Simulation summary

When Zn_Cu substitutional defect in amorphous Cu$_{50}$Ta$_{50}$ (average over sites) is calculated with RPBE on r²SCAN geometries (remark: the same calculation in r2SCAN missed its lab check; a learned potential made the glass; only 2 sites gave a value; sites were chosen for an easy hop of the host's atom), the vacancy-hop activation energy relative to Cu self-diffusion (migration barrier difference minus binding energy) is -0.20 eV.
We ran r²SCAN on interstitial Cl diffusion in ruthenium dioxide (P4$_{2}$/mnm) (in its equilibrium configuration Cl kicks out a host O and occupies its site, at the rate-limiting transition state for 3D diffusion, Cl coordinated by 6 O and 3 Ru, host O displaced off-lattice) (remark: run without spin, though r2SCAN would give the crystal moments) and found that its Cl Bader charge is -0.07 e and its Cl Bader volume is 12.6 Å^3.
When the 8 non-hydroxyl O atoms (those within 4 Å of the defect) at interstitial H (charge -1; as a hydroxyl; nearest metals Ga at 2.3 Å, In at 2.8 Å, In at 2.8 Å, In at 2.9 Å and Ga at 2.9 Å) in amorphous In-Ga-Zn-O (In:Ga:Zn = 2:3:1) is calculated with r²SCAN (remark: not checked against measurements; a learned potential made the glass; metals trap two of the electrons, and in HSE06 such forms are almost never as stable as charge +1; includes a lasting rearrangement of the glass; without the cell's charged background, about 0.2 eV higher per unit of positive charge), the mean initial-state ΔE$_{B}$(O 1s) relative to the same atoms with no defect is 0.05 eV.
When the recoil ejection of Mg from the surface of initially bare MgO(100), then modified (O replaced by 2 Cl: 5.7 per nm²) (kick along the outward normal to the Mg atom, which has 6 Mg-Cl bonds to the surface and lies 1.42 Å below the highest atom, 1.41 nm² cell at 0 K, one trajectory after a recoil of 11.52 eV) is calculated with r²SCAN molecular dynamics, the normal kinetic energy of the Mg atom at 5.68 fs is 11.06 eV, the normal kinetic energy of the Mg atom at 11.53 fs is 10.20 eV, the normal kinetic energy of the Mg atom at 16.58 fs is 9.53 eV, the normal kinetic energy of the Mg atom at 22.86 fs is 8.46 eV, the normal kinetic energy of the Mg atom at 29.65 fs is 6.78 eV and the normal kinetic energy of the Mg atom at 36.03 fs is 5.31 eV.
We ran r²SCAN+rVV10 on a surface Ir atom (bonded to 9 Ir, and to W of the adsorbate; level with the adsorbate-free surface's top heavy atom) beside the adsorbed product of the step W(CO)6 → W(CO)5* + CO* on bare Ir(111) (coverage 0.98 per nm²) (remark: the product may have lower forms) and found that its shortest Ir–Ir bond length is 2.65 Å, its longest Ir–Ir bond length is 2.82 Å and its surface–adsorbate Ir–W bond length is 2.63 Å.
We ran RPBE//rev-vdW-DF2 on SiH$_{3}$CH$_{3}$ adsorbed on the F-precovered Si-terminated C54-TiSi$_{2}$(111) surface (15.4 F/nm²) (simulation cell of 1.36 nm² in the surface plane) (remark: the same calculation in rev-vdW-DF2 missed its lab check on clean surfaces; the surface itself rearranges; the layer rearranges into a lower form than its reference; the layer has a lower arrangement that the search missed; may include a further rebuilding of the surface; it binds differently on the clean surface) and found that its change in adsorbate binding energy from the clean surface (positive = weakened, negative = strengthened) is -0.08 eV.
When an O atom (bonded to 2 Ga and 1 Zn; 2.98 Å from the defect) at interstitial H (charge -1; as a hydroxyl; nearest metals Ga at 2.3 Å, Ga at 2.3 Å, Zn at 3.0 Å, Ga at 3.0 Å and Ga at 3.1 Å) in amorphous gallium zinc oxide with an atomic Ga:Zn ratio of 5:1 is calculated with r²SCAN (remark: not checked against measurements; a learned potential made the glass; the structure isn't a minimum in HSE06; metals trap two of the electrons; without the cell's charged background, about 0.2 eV higher per unit of positive charge; with the core hole its sign may differ), the O 1s BE shift (initial state only) vs. mean O BE of the defect-free film is -0.19 eV and the O 1s BE shift (initial state only, same atom, defective minus pristine) is -0.06 eV.
We ran CCSD(T)//ωB97X-D3(BJ) on the gas-phase ion-pair formation e⁻ + BCl2(NHtBu) → BCl(NHtBu)⁺ + Cl⁻ + e⁻ (remark: not checked against measurements) and found that its 0 K thermochemical limit for the reaction is 7.85 eV.
We ran r²SCAN+rVV10 on the reaction Ti-O + CH3OH → Ti-OCH3 + H-O of one molecule with one Ti-O bond in glassy TiO$_{2}$ (at one Ti–O–Ti linkage of 155°, 1.93 Å breaking bond selected for a low-energy final state, target Ti bonded to 5 O, leaving O to 2 Ti) (remark: a learned potential made the glass; other bonds change too; the attacked bond doesn't fully break; includes a lasting rearrangement of the glass) and found that its ZPE of the transition state minus that of the free gas and the empty glass is -0.01 eV and its zero-point contribution to the energy of reaction (referenced to the isolated molecule and pristine glass) is 0.09 eV.
We ran LAK on r²SCAN geometries on a Zn atom (bonded to 3 O; to 4 O without the defect; 3.21 Å from the defect) at interstitial H (charge -1; as a hydroxyl; nearest metals Zn at 2.4 Å, Zn at 2.5 Å, In at 2.9 Å, Zn at 3.0 Å and In at 3.1 Å) in amorphous indium zinc oxide with an atomic In:Zn ratio of 1:2 (remark: such values missed their lab check; a learned potential made the glass; it may ionize in a larger cell; metals trap two of the electrons, and in HSE06 such forms are almost never as stable as charge +1; includes a lasting rearrangement of the glass) and found that its ⁶⁷Zn quadrupolar coupling constant C_Q is 50.1 MHz.
When the reaction O(surface) + Br2(g) → 2 Br(surface) + 1/2 O2(g) on initially bare α-Al2O3(1-102), after replacing 1.6 O per nm² by 2 Br each (1.22 nm² cell) is calculated with r²SCAN+rVV10 (remark: not checked against measurements; a rebuilt layer, which a real surface needn't reach), the mean reaction energy between zero coverage and this coverage is 0.14 eV.
We ran vdW-DF2 on CO on the unpassivated, W-terminated (0001) surface of WC (not dissociated, surface concentration 1.14E14 cm-2) (remark: the same calculation in r2SCAN+rVV10 missed its lab check) and found that its adsorption energy (negative if bound) is -1.05 eV.
When the etch step *TaCl + *Cl → TaCl2(g) (the Ta is an adatom, and takes Cl from the terrace) on Ta(110) with 0.8 Cl/nm² on the terrace (lateral cell area of 1.23 nm²) is calculated with transition-state theory on RPBE//r²SCAN+rVV10 (remark: not checked against measurements; a higher saddle may lie on the way; its electronic state is in doubt; the products lie above the transition state), the log10 of the rate constant for crossing the barrier (in s⁻¹) at 25 °C is 8.0, the log10 of the rate constant for crossing the barrier (in s⁻¹) at 250 °C is 10.0 and the log10 of the rate constant for crossing the barrier (in s⁻¹) at 600 °C is 11.0.
When a bilayer of HfSSe (S-Hf-Se from the bottom) on HfSSe (Se-Hf-S from the bottom) sliding from AcB CaB to AcB AbC stacking (sites lettered from the bottom, anions in capitals) is calculated with rev-vdW-DF2 (remark: not checked against measurements), the lattice constant (fixed at the monolayer value) is 3.675 Å, the change in the electrostatic potential offset (upper vacuum plateau minus lower) is 48.1 mV, the 2D switchable OOP polarization (half the absolute change in dipole moment per area) is 0.213 pC/m, the monolayer (1L) 2D stiffness C11 is 77.6 N/m and the monolayer (1L) 2D stiffness C12 is 14.8 N/m.
We ran rev-vdW-DF2 on RuOF4 adsorbed on Ru(0001) precovered with 5.9 CH3 per nm² (1.02 nm² cell) and found that its shortest Ru(adsorbate)–Ru(surface) bond length is 2.50 Å, its shortest F–Ru bond length between adsorbate and surface is 2.13 Å, its shortest O–Ru bond length between adsorbate and surface is 1.98 Å, its length of the longest Ru-F bond within the adsorbed species is 2.08 Å and its intra-adsorbate Ru–O bond length is 2.00 Å.
We ran HSE06 on r²SCAN geometries on an O atom (bonded to 1 In, 1 Ga and 2 Zn; 3.81 Å from the defect) at an O vacancy holding two H (charge +2; as one H on metal and a hydroxyl; the missing O was bonded to 2 Ga and 2 Zn; nearest metals Zn at 1.5 Å, Ga at 1.9 Å, Zn at 2.2 Å, Ga at 2.3 Å and Ga at 3.3 Å) in amorphous In-Ga-Zn oxide (In:Ga:Zn = 1:3:2) (remark: such values missed their lab check; a learned potential made the glass) and found that its oxygen-17 quadrupolar coupling C_Q is 2.87 MHz.
We ran PBEsol on the band of the symmetric C-H stretch of CH3 bonded to N (2 modes per cell) at the reacting site before the step SiMe3* → SiMe2* + Me* (earlier: SiMe3(NMe2) dissociates at its bond to NMe2) on clean Al(111) surface (lateral cell size 1.1 nm²) (remark: such values missed their lab check in r2SCAN+rVV10) and found that its intensity-weighted mean harmonic frequency is 2883 cm-1.
When the band of the O-H stretch of weakly hydrogen-bonded OH bonded to Si (the lower in wavenumber of 2 such; one mode per cell) at the reacting site before the step O-H* + Ir(MeCp)(chd) → O-Ir(chd)* + MeCpH (chd = 1,3-cyclohexadiene) on SiO$_{2}$(101) (α-cristobalite, 4.9 single silanols/nm²) (lateral cell size 1.6 nm²) is calculated with PBEsol, the average bond length for the stretching mode is 0.984 Å.
When a bilayer of ZrSSe (Se-Zr-S from the bottom) on ZrSe2 sliding from AbC AbC to AbC BcA stacking (sites lettered from the bottom, anions in capitals, strained to a common lattice) is calculated with r²SCAN+rVV10 (remark: not checked against measurements), the E$_{b}$ in AbC AbC stacking is 17.80 meV/Å^2, the sliding barrier out of AbC AbC stacking is 30.88 meV per unit cell, the energy barrier per unit area for interlayer sliding away from AbC AbC stacking is 2.520 meV/Å^2, the E$_{b}$ for sliding from AbC BcA stacking is 3.81 meV per unit cell and the peak shear stress τ$_{max}$, sliding from the AbC AbC stacking is 470 MPa.
We ran RPBE//rev-vdW-DF2 on Si3H8 adsorbed on Si-terminated TaSi2(10-12) precovered with 7.9 Br per nm² (1.53 nm² cell) (remark: the same calculation in rev-vdW-DF2 missed its lab check on clean surfaces; the surface itself rearranges; an adsorbed state may be short-lived; it may split as it lands; the layer has a lower arrangement that the search missed; may include a further rebuilding of the surface) and found that its adsorption energy E$_{ads}$ (negative = bound) is 0.24 eV.
When the transition state of the gas-phase ligand exchange PtF6 + TiCl4 → PtClF5 + TiCl3F (triplet path) is calculated with ωB97X-D3(BJ), the Pt···F separation in the bond undergoing cleavage is 2.74 Å, the Pt-F Mayer bond order (breaking bond) is 0.08, the Ti···Cl separation in the bond undergoing cleavage is 2.45 Å, the Ti-Cl Mayer bond order (breaking bond) is 0.59, the bond-forming Pt···Cl distance is 3.24 Å and the forming-bond Pt-Cl Mayer BO is 0.12.
When HfHNF(ads) → HfHN(ads) + F(ads) on HfN(100) with mixed Hf/N termination is calculated with optB88-vdW//rev-vdW-DF2 (remark: the same calculation in rev-vdW-DF2 missed its lab check), the forward activation barrier from the adsorbed reactant is 1.15 eV.
When a Zn atom (bonded to 4 O; 3.87 Å from the defect) at an O vacancy holding one H (charge +1; as H on metal; the missing O was bonded to 4 Zn; nearest metals Zn at 1.9 Å, Zn at 2.0 Å, Zn at 2.0 Å, Zn at 2.4 Å and Zn at 3.1 Å) in amorphous Ga-Zn oxide (Ga:Zn = 1:5) is calculated with HSE06 on r²SCAN geometries (remark: such values missed their lab check; a learned potential made the glass), the ⁶⁷Zn quadrupolar coupling constant C_Q is -14.4 MHz.
We ran G₀W₀@r²SCAN + r²SCAN relaxation energies on a Rh$_\text{In}$ center in Al$_{3}$As$_{4}$In (P$\bar{4}$3m) (alloy with an ordered atomic arrangement) (remark: less sure for a partly filled d or f shell; a charge may not be stable; not converged with the cell's size; not checked against measurements) and found that its (2+/+) thermodynamic transition level above the valence band edge is 0.23 eV.
We ran r²SCAN on r²SCAN+rVV10 geometries on a surface Cu atom (bonded to H and 9 Cu; level with the adsorbate-free surface's top heavy atom; one of 2 alike) beside the adsorbed product of the step N2H4 → NHNH2* + H* (N2H4 dissociates at a bond to H) on clean Cu(111) surface (areal coverage of 1.14 per square nanometer) (remark: the product may have lower forms) and found that its ground-state QTAIM charge of Cu is 0.06 e and its Bader charge of Cu with the core hole (hole charge included) is 0.54 e.
When diffusion of H along the Σ9 (114)[1$\bar{1}$0] symmetric tilt grain boundary of fcc Rh is calculated with PBEsol (remark: the same calculation in r2SCAN missed its lab check), the energy of substitutional H relative to the lowest-energy H configuration there is 1.34 eV and the E(H_i) − E(most stable H state there) is 0.00 eV.
We ran RPBE on rescaled rev-vdW-DF2 geometries on upward diffusion of subsurface chlorine at the Si/Ti-terminated (0001) facet of Ti$_{5}$Si$_{3}$ (2.1 Cl/nm², subsurface (≤ 2.15 Å deep) → surface, most stable site of each) (remark: not checked against measurements; run without spin, though it may be magnetic) and found that its overall energy barrier without zero-point correction is 1.48 eV.
When the reaction Al-O + H2 → Al-H + H-O of one molecule with one Al-O bond in amorphous Zr2Al2O7 (at one 2.08 Å bond picked as typical, with the attacked Al bonded to 5 O, and the leaving O to 2 Al and 2 Zr at angles of 91°, 94° and 109° to the bond) is calculated with PBE0-D3(BJ) on r²SCAN+rVV10 geometries (remark: barely checked against measurements; a learned potential made the glass; other bonds change too; probably about 0.2 eV too low, to judge by coupled cluster on molecules; the search is unsure in glasses with a metal; a higher saddle may lie on the way), the E$_{TS}$ (vs. free gas + empty glass) is 1.78 eV and the ΔE‡ relative to the molecule's lowest minimum beside the bond is 1.00 eV.
When the addition WO$_{2}$Cl$_{2}$(g) + HCOOH(g) → WO(HCOO)(OH)Cl$_{2}$(g) is calculated with ωB97X-D3(BJ), the product H-O distance for the bond that was broken is 4.14 Å, the H–O Mayer bond order in the product (broken bond) is 0.00, the length of the newly formed W–O bond in the product is 2.05 Å, the MBO of the newly formed W–O bond in the product is 1.03, the length of the newly formed H–O bond in the product is 0.97 Å and the MBO of the newly formed H–O bond in the product is 0.91.
When the Li$_\text{i}$-Ca$_\text{Ga}$ complex in wurtzite gallium nitride (P6$_{3}$mc) (charge +1, spin 1/2, about Cs symmetry, nucleus: Ga with 4 N at 1.93 to 1.95 Å, 3.27 Å from the atom with the most spin) is calculated with DD-PBE0 on HSE06 geometries, the e²qQ/h for ⁶⁹Ga is -4.30 MHz and the Voronoi atomic spin population ρ is -0.002 electrons.
When one H2O molecule in amorphous Na2Si2O5 (at one cell's bottleneck, in a ring of 1 Na, 6 Si and 7 O atoms, centred 1.18 Å from the nearest atom of the undisturbed glass, closest contact H to O 1.43 Å) is calculated with transition-state theory on r²SCAN+rVV10 (remark: not checked against measurements; a learned potential made the glass; bonds of the glass change; for the intact gas, which may also react with the glass; one of the path's saddles is unconfirmed, so the barrier may be too low; a lower path may be missing; uncertain by an order of magnitude or more; a real film may be far more permeable), the log10 P at 200 °C for that cell (dilute-gas permeability P in mol/(m·s·Pa)) is -18.1 and the log10 P at 400 °C for that cell (dilute-gas permeability P in mol/(m·s·Pa)) is -17.5.
We ran LAK on r²SCAN geometries on an O atom (bonded to 3 In; 3.05 Å from the defect) at interstitial H (charge +1; as a hydroxyl; nearest metals Ga at 2.4 Å, In at 2.6 Å, In at 2.7 Å, In at 3.4 Å and In at 3.6 Å) in amorphous In-Ga oxide (In:Ga = 3:1) (remark: such values missed their lab check; a learned potential made the glass) and found that its oxygen-17 quadrupolar coupling C_Q is 4.13 MHz.